First-principles data

formula & system & method & remark & result \\
\hline
amorphous SiO2 with 4.1 OH per nm² & reaction O-H* + HfCl4 → O-HfCl3* + HCl, 1.45 nm² cell, gas at 10 Pa & transition-state theory on HSE06-D3(BJ)//r2SCAN+rVV10 & r2SCAN+rVV10 missed its lab check on sticking probabilities; one patch of a glass that a learned potential made; the slab has a lower form & Arrhenius activation energy of the reaction from the adsorbed state (250 °C) 0.50 eV; log10 of the rate constant of the reaction from the adsorbed state in s⁻¹ (250 °C) 7.7; log10 of the reverse rate constant in s⁻¹ (250 °C) 9.6; log10 of the reaction probability per collision (250 °C) 0.0 \\
bare cubic TaN(100), distorted & reaction MoO2Cl2 → MoO2Cl* + Cl*, surface cell area 1.54 nm² & r2SCAN+rVV10 & a structure isn't fully relaxed; the ideal slab's distortion is peculiar to this cell; the saddle may be that of another motion & Mo-Cl distance at the transition state (a bond that the reaction breaks) 3.96 Å; lower bound on the transition state's imaginary frequency 66 cm-1; zero-point correction to the transition-state energy (relative to the separated reactants) 0.04 eV \\